First-principles data

compound; symmetry; method; volume [Å³ per atom]
orthorhombic Sr4Ti4O11; Amm2; r2SCAN meta-GGA; 13
orthorhombic scandium orthotantalate (ScTaO4); Pbcn; r2SCAN meta-GGA; 12